DFT results

Task: estimate the rev-vdW-DF2 result for the TS for F penetration into the Co/Si-terminated CoSi(100) surface (F loading 5.1 atoms/nm² (4 per cell), one atom—the most weakly bound—between its preferred sites ≤ 2.15 Å and 2.15–4.3 Å deep, rest of the layer on the surface) (remark: the saddle leads to a state with a displaced host atom).
Answer: vibrational frequency of F in the fixed host (lower of two modes across the path) 279 cm⁻¹ and vibrational frequency of F in the fixed host (higher of two modes across the path) 360 cm⁻¹

Task: estimate the rev-vdW-DF2 result for the transition state for diffusion of F into the N-terminated ε-TaN(10-11) surface (weakest-bound atom of a 4.8 atoms/nm² F adlayer (4 per supercell), between its preferred adsorption site and its preferred subsurface site in the top 2.15 Å, others still adsorbed) (remark: the saddle leads to a state with a displaced host atom).
Answer: vibrational frequency of F in the fixed host (lower of two modes across the path) 172 cm⁻¹ and vibrational frequency of F in the fixed host (higher of two modes across the path) 421 cm⁻¹

Task: estimate the rev-vdW-DF2 result for the TS geometry for migration of atomic fluorine into the RuAl(100) surface terminated by Al (weakest-bound atom of a 9.8 atoms/nm² F adlayer (7 per supercell), between its preferred adsorption site and its preferred subsurface site in the top 2.15 Å, others still adsorbed) (remark: rough, as the saddle is mainly a motion of other atoms; the saddle leads to a state with another adatom moved).
Answer: vibrational frequency of F in the fixed host (lower of two modes across the path) 222 cm⁻¹ and vibrational frequency of F in the fixed host (higher of two modes across the path) 528 cm⁻¹

Task: estimate the rev-vdW-DF2 result for W(100) with subsurface interstitial F (most stable subsurface site within 2.15 Å of the surface, 1.2 F per nm²).
Answer: vibrational frequency of F in the fixed host (lowest of three modes) 118 cm⁻¹, vibrational frequency of F in the fixed host (middle of three modes) 120 cm⁻¹ and vibrational frequency of F in the fixed host (highest of three modes) 388 cm⁻¹

Task: estimate the rev-vdW-DF2 result for Rh(110) with subsurface interstitial F (most stable subsurface site within 2.15 Å of the surface, 1.6 F per nm²) (remark: a host atom moved far off its site).
Answer: vibrational frequency of F in the fixed host (lowest of three modes) 130 cm⁻¹, vibrational frequency of F in the fixed host (middle of three modes) 163 cm⁻¹ and vibrational frequency of F in the fixed host (highest of three modes) 401 cm⁻¹